{"formula": "the reaction Rh(acac)(cod)* → Rh(CH3C(O)CHC(CH2)O)(cod)* + H* on Rh(111) precovered with 0.6 acac per nm²", "case": "1.57 nm² cell, acac: acetylacetonate, cod: 1,5-cyclooctadiene", "xc": "rev-vdW-DF2", "remark": "this method missed its lab check on clean surfaces' barriers; any barrier to entering the layer is left out", "E_TS relative to the gas-phase reactant [eV]": -2.20}
{"formula": "gas-phase dissociation SiMe2(OSiMe3)2⁺ → (CH3)2SiOSi(CH3)2OSi(CH3)3⁺ + CH3", "case": "parent molecule: octamethyltrisiloxane", "xc": "ωB97M-V//ωB97X-D3(BJ)", "remark": "not checked against measurements", "reaction energy for dissociation at 0 K [eV]": 0.59}
{"formula": "Ba2Mg3Si4", "sg": "C2/m", "case": "r2SCAN structure, axes b < a < c", "xc": "PBEsol + Boltzmann transport with a constant relaxation time", "remark": "the same calculation in r2SCAN missed its lab check on Hall coefficients for a constant mean free path; a component's sign depends on the scattering that is assumed", "ordinary Hall effect (OHE) coefficient averaged over orientations at 295 K (weak field, negative for electrons) [×10⁻¹⁰ m³/C]": 25.1}
{"formula": "amorphous InGaZnO4 with a low mass density of 5.24 g cm⁻³", "case": "Zn atom (bonded to 5 O; 2.50 Å from the defect) at interstitial H (charge -1; as a hydroxyl; nearest metals Zn at 2.5 Å, In at 2.7 Å, In at 2.9 Å, Zn at 3.0 Å and In at 3.4 Å)", "xc": "HSE06 on r²SCAN geometries", "remark": "such values missed their lab check; a learned potential made the glass; the structure isn't a minimum in HSE06; it may ionize in a larger cell; metals trap two of the electrons, and in HSE06 such forms are almost never as stable as charge +1", "zinc-67 quadrupolar coupling C_Q [MHz]": -18.9}
{"formula": "first intermediate in the aqueous cleavage of the Ge-N bond of Ge(OH)3-NHGe(OH)3 (a cluster model of the oxidised surface of a nitride of Ge) by F⁻", "case": "3 further explicit waters, etchant at 1 mol/L, associative path; at this point: adduct", "xc": "B3LYP-D4/C-PCM", "Ge–N_LG distance (LG: leaving group) [Å]": 1.865, "internuclear separation R(Ge–F) of the new bond [Å]": 1.911, "angle between the newly formed bond and the leaving-group bond [deg]": 89}
{"formula": "NiSi", "sg": "Pnma, no. 62", "case": "isolated [010] wire in vacuum, 0.6 nm in diameter,, wire stoichiometry Ni4Si4, 8 atoms in the 1D unit cell, temperature 300 K, axial current flow", "xc": "PBEsol on rescaled r²SCAN geometries", "remark": "not checked against measurements", "G_ball [G₀]": 3.77, "ballistic conductance per unit area [×10¹⁵ S/m²]": 1.03, "area-normalized ballistic conductance relative to bulk": 1.79, "fraction of bulk conductivity at the same constant scattering time": 0.892}
{"formula": "aqueous half-reaction [MoO3(OH)]⁻ + 2 H2O + e⁻ ⇌ [MoO(OH)5]²⁻", "xc": "PBE0-D3(BJ)/SMD//B3LYP-D4 with 12 explicit outer waters", "remark": "the method's mean absolute error on like measurements is 0.19 V", "standard reduction potential vs. SHE [V]": -1.07}
{"formula": "N in place of O at the 180° domain wall on (010) in polar orthorhombic (Pca21) Hf0.5Zr0.5O2", "case": "with the tetragonal pattern reversed and the polar layers in register, which is locally Pbca, cations ordered in planes that alternate along c, at +1% biaxial strain across the polar axis, charge -1, defect at (0.25, 0.25, 0.25) of the non-polar parent's cell, 4-fold O site, one defect per 53 Å² of wall", "xc": "PBEsol on r²SCAN+rVV10 geometries", "remark": "not checked against measurements; uncorrected for its images' field, which can attract the wall", "energy of attraction between the defect and the domain wall (negative if they repel) [eV]": 0.021, "abs(E_domain 1 − E_domain 2) of the defect [eV]": 0.009}
{"formula": "TiN (100), bare", "case": "reaction InMe3 → InMe2* + Me* (InMe3 = trimethylindium), 1.16 nm² periodic slab model", "xc": "optB88-vdW//r²SCAN+rVV10", "remark": "not checked against measurements", "ΔE, separated reactants → adsorbed products, annealed surface [eV]": -1.05}
{"formula": "bond breaking in a free ScS molecule to give neutral Sc and S atoms", "xc": "CCSD(T)//ωB97X-D3(BJ)", "remark": "not checked against measurements", "ΔE_diss(0 K) [eV]": 4.79}
{"formula": "heavily doped Si (Fd-3m) with N substituting for 0.781% of the host atoms (3.9×10²⁰ cm⁻³)", "case": "neutral dopant in a 3m configuration, repeated periodically, cell clamped at the dopant-free r2SCAN lattice", "xc": "DFT (r2SCAN)", "remark": "not checked against measurements; another form is close in energy, and other methods may prefer it", "average first-shell distance around nitrogen [Å]": 2.172, "shortest N nearest-neighbor distance [Å]": 1.853, "max. N NN distance [Å]": 3.128, "N off-center displacement [Å]": 0.56, "net magnetic moment per dopant [μ_B]": 1, "mean NN distance d_NN of the replaced atom (undoped host) [Å]": 2.357}
{"formula": "SiO2(101) (α-cristobalite, 4.9 F/nm²)", "case": "etch step (*O)3SiF + H2O(g) → (*O)2SiF(OH) + *OH (H2O breaking the Si-O back bond), lateral cell size: 1.63 nm²", "xc": "transition-state theory on HSE06-D3(BJ)//r²SCAN+rVV10 with a CCSD(T) cluster correction", "remark": "r2SCAN+rVV10 missed its lab check on barriers", "common logarithm of the rate in s⁻¹ per empty site for crossing the barrier from the gas at 1 Torr and 25 °C": -17.8, "common logarithm of the rate in s⁻¹ per empty site for crossing the barrier from the gas at 1 Torr and 250 °C": -9.2, "common logarithm of the rate in s⁻¹ per empty site for crossing the barrier from the gas at 1 Torr and 600 °C": -4.5, "log10 of the rate constant in s⁻¹ for reaction from the adsorbed state at 25 °C": -12.0, "log10 of the rate constant in s⁻¹ for reaction from the adsorbed state at 250 °C": -2.1}